Task: estimate the DFT (LDA) result for BaHBrCl (Pm).
Answer: calculated minimum direct band gap 4.923 eV

Task: estimate the EAM (force field) result for CoNiCu4 (P4/mmm) (remark: without LO-TO splitting).
Answer: highest-frequency Γ mode without LO–TO splitting 293 cm⁻¹